When monoclinic K2Mg(SO4)2·6H2O (P21/c, monoclinic) is calculated with r2SCAN, the electron effective mass along a direction 6° from [001] is 0.52 m₀, the electron effective mass m* along a direction tilted 6° from the reciprocal axis a* is 0.54 m₀ and the electron effective mass along b is 0.55 m₀.